Calculated properties

[r2SCAN meta-GGA] GaZnCuMn in Pmmm: color coordinate L* = 81, CIELAB a* = 1, CIE 1976 b* coordinate = 4, chroma in the CIE L*a*b* colour space = 4
[r2SCAN+rVV10] PuCl3 in R-3: mean atoms-in-molecules (AIM) charge on Pu = 2.04 e, mean atoms-in-molecules (AIM) charge on Cl = -0.68 e